DFT results

AlAuAgAsS4 (P1) was studied in r²SCAN, where its mean atomic volume equals 22.3 Å³/atom.
ordered Hf0.5Ti1.5P (I4mm) was studied in r²SCAN, where its ρλ figure of merit for c-axis transport equals 43.30 10⁻¹⁶ Ω m².
Within optB88-vdW, PtSnTiS6 (P3m1) is found to have a mean atomic volume of 20.7 Å³/atom.
Ni2NbSi3 (P-4m2) was studied in SevenNet-l3i5 (machine-learned potential), where its lowest ω_opt(Γ) (< 0 if imaginary) equals 127.6 cm⁻¹.
Within PBEsol+DMFT, CuCs3F6 (P-1) (at 6 GPa) is found to have a largest long-lived d-shell local moment in the paramagnetic state of 1.794 μB and a highest instantaneous on-site magnetic moment of the d electrons of 1.842 μB.
antiperovskite Mg3NAs (Pm-3m) (at 2.5 GPa) was studied in SevenNet-l3i5 (machine-learned potential), where its mean atomic volume equals 14.8 Å³/atom.
Within PBEsol, scheelite hafnium germanate is found to have an elastic constant C44 of 80.82 GPa, an ω_max(Γ) of the simulation cell of 772.5 cm⁻¹, a ν_VRH of 0.315, a v_L (polycrystal) of 6.567 km/s, a transverse wave speed c_T in a polycrystalline solid of 3.412 km/s and a θ_D from the mean sound velocity of 524.2 K.
ordered Mg0.25Hg0.75Te (R3m) was studied in PET-OMAD-S (machine-learned potential), where its mean atomic volume equals 34.3 Å³/atom.
Within r²SCAN, YLa3S6 (P3m1) (under biaxial strain of -1.5% in the (11-20) plane) is found to have an energy difference ΔE with respect to the unstrained lattice of 2.382 meV/atom and a ⟨σ_∥⟩ (tension positive) of -1.000 GPa.
Within HSE06@PBE, gold(I) chloride (I4_1/amd) is found to have a calculated smallest valence-to-conduction band gap at the same k-point of 2.355 eV.
Within PBEsol, hexagonal WSi2 (P6222) (+2% biaxial strain in the (10-10) plane, other dimensions held) is found to have an energy difference ΔE with respect to the unstrained lattice of 18.70 meV/atom and a ⟨σ_∥⟩ (tension positive) of 10.72 GPa.
Sc3LuN4 (P4/mmm) was studied in r²SCAN, where its calculated bandgap energy equals 0.16 eV.